Calculations on a neutral yttrium vacancy in tetragonal YB$_{4}$ (P4/mbm) (40-atom cell, Y-rich) with PBEsol (remark: doubtful: it includes the strain energy of another functional's geometry) yield a defect formation enthalpy ΔH$_{f}$ of 5.06 eV.
Calculations on rhombohedral TlBiSe$_{2}$ (R-3m) (under +2% of biaxial strain in the (0001) plane (on the ordered crystal's own axes)) with HSE06 yield a computed widest band gap in the vicinity of the Fermi level of 0.484 eV and a computed HOMO-LUMO energy gap ΔE$_{HL}$ of 0.484 eV.
With PBEsol, we obtain for a (001)-oriented film of Ta$_{2}$NbSi$_{6}$ (about 13 Å thick ({0001} on the underlying hexagonal axes)) a computed energy band gap of 0.00 eV.
Calculations on a neutral Se vacancy (site 3 of 5) in Hf3SSe5 (P3m1) (63-atom cell, from the pure elements) with PET-OMat-S+D3(BJ) (machine-learned potential) yield a defect formation enthalpy ΔH$_{f}$ of 3.04 eV.
Calculations on a free-standing 2D crystal of TiSe$_{2}$ with MS2 yield a workfunction of 5.35 eV.
With r²SCAN, we obtain for the (100) face of tetragonal BPS$_{4}$ (I-4) (7.9 Å film) a valence band maximum below the vacuum level of 5.78 eV.
With PBE, we obtain for Hf substituting for Y (4-fold site) in LaY2LuO6 (P3m1) (1 in 6) (remark: doubtful) a total magnetization of the cell of 0.203 Bohr magnetons and a largest local spin magnetic moment μ$_{spin}$ of 0.023 Bohr magnetons.
With PET-OMat-S (machine-learned potential), we obtain for the (111) surface of diamond-cubic Ge (Fd-3m) (9.9 Å film, hydrogen-capped) a γ (relative to bulk and molecular H$_{2}$) of 0.217 J m-2.
Calculations on titanium-site niobium in orthorhombic ordered Hf$_{0.5}$Ti$_{0.5}$O$_{2}$ (Pmma) (1 in 4) with r²SCAN yield a unit cell dimension a of 3.925 angstrom, a b lattice parameter of 3.907 angstrom, a lattice parameter c of 10.08 angstrom, an average distance from the dopant site to its 6 nearest neighbors of 2.000 angstrom and a ΔV$_{atom}$/V$_{atom}$ of 1.827 %.
With LDA, we obtain for a sheet of Janus PtSSe (P3m1) (1 layer) (remark: doubtful: it includes the strain energy of another functional's geometry) an enthalpy of formation of -0.34 eV per atom.
With PBEsol, we obtain for the (001) face of wolframite-type ScNbO$_{4}$ (5.1 Å film) a γ$_{surf}$ of 1.18 J m-2.
With revPBE, we obtain for Sc2GaAlS6 (Cm) a hole conductivity effective mass (directional harmonic mean) of 0.561 m₀.
With rev-vdW-DF2, we obtain for the (100) surface of PdPtGeSi (Pmn21) (3.6 Å film) a workfunction of 4.96 eV.
With PBE+D3(BJ), we obtain for a free-standing 2D crystal of monoclinic ordered MoSe$_{1.4}$Te$_{0.6}$ (Cm) (1 layer) (remark: doubtful) a valence band maximum below the vacuum level of 5.38 eV.
With PBE, we obtain for a free-standing 2D crystal of ordered GaTe$_{0.5}$Se$_{0.5}$ (remark: doubtful) a CBM depth below vacuum of 3.83 eV.
Calculations on monoclinic ordered Ga$_{0.6}$Al$_{0.4}$Sb (Cm) with PBE0@PBE yield a computed widest band gap in the vicinity of the Fermi level of 1.717 eV and a computed HOMO-LUMO energy gap ΔE$_{HL}$ of 1.717 eV. When Ga0.6Al0.4Sb (alloy, F-43m) is measured, the band gap is 1.16 eV (300 K, cast ingot, p-type 8.6e17 to 2.8e18 cm-3, optical).